Computed values

When the initial uptake of tricarbonyl(trimethylenemethane)ruthenium after the inhibitor (dimethylamino)trimethylsilane (100 Pa; a layer with a one-molecule gap in each cell wherever it stays) on clean C54 TiSi2(001) versus amorphous SiO2 with 4.1 OH groups per nm² (precursor at 10 Pa) is calculated with transition-state theory on r²SCAN+rVV10 (no better than guessing on published processes) (remark: this method missed its lab check on sticking probabilities; first steps on ideal surfaces, not a film's selectivity; one patch of a glass that a learned potential made; the limits are for a further step that takes 1 s or no time; the reference surface relaxed to a lower form; the slab has a lower form; this approach missed its lab check on selectivity; uptake on SiO2 is rough; uptake on TiSi2(001) is rough), the lower limit of lg(r_TiSi2(001)/r_SiO2) at 250 °C is 15.7 and the upper limit of the common logarithm of the ratio of the uptake rate on the (001) surface of TiSi2 to that on SiO2 at 250 °C is 17.4.